Simulation summary

Compound, Space group, Method, Volume [A^3/atom]
ordered PbS0.25Se0.25Te0.5, P2/m, DFT-PBE, 31.8